Randomly distributed Hf vacancies in cubic hafnium mononitride (space group #225) (12.0 per 100 lattice sites, or 24% of the Hf sites) was studied in r2SCAN on PBEsol geometries, where its estimated relative weight of Hf states in the Fermi-level PDOS equals 77 % and its estimated relative weight of N states in the Fermi-level PDOS equals 23 %.
Within CCSD(T)//ωB97X-D3(BJ), the gas-phase ion-pair formation e⁻ + AlF(NH2)2 → Al(NH2)2⁺ + F⁻ + e⁻ (remark: not checked against measurements) is found to have a 0 K thermochemical threshold energy of 10.22 eV.